Task: estimate the PET-OMat-S (machine-learned potential) result for trigonal Mg1 Se1 Te2 Zn2 (space group No. 156).
Answer: formation energy per atom -0.65 eV atom⁻¹

Q: What does SevenNet-l3i5 (machine-learned potential) give for rhombohedral In4 Ni2 Pt1 (space group No. 166)?
A: The formation energy per atom is -0.20 eV atom⁻¹.

Task: estimate the r2SCAN result for tetragonal Nb1 Ta1 Te8 (space group No. 89).
Answer: formation energy per atom -0.32 eV atom⁻¹

Task: estimate the HSE06 result for monoclinic Al2 Cd4 Y3 (space group No. 12).
Answer: formation energy per atom -0.44 eV atom⁻¹

Task: estimate the r2SCAN result for TiHfCN (space group R3m).
Answer: formation energy per atom -1.57 eV atom⁻¹

Q: What does HSE06 give for rhombohedral As2 Sb6 Sc3 Y5 (space group No. 166) (remark: doubtful: it includes the strain energy of another functional's geometry)?
A: The formation energy per atom is -1.34 eV atom⁻¹.

Q: What does PBEsol give for CaLa2MnO6 (space group R-3)?
A: The formation energy per atom is -2.98 eV atom⁻¹.

Task: estimate the LDA result for tetragonal Fe3 In4 Mn1 (space group No. 123) (remark: doubtful: it relaxed to a cell whose proportions differ from the given one's by over 8%).
Answer: formation energy per atom 0.30 eV atom⁻¹